Computed values

Compound	System	Method	a-axis lattice constant [Å]	Thickness between the outermost atoms [Å]	Relative change in area per atom [%]
LaTlI	Sr substituting for La in a sheet, 1 in 8	r2SCAN meta-GGA	4.756	8.306	0.773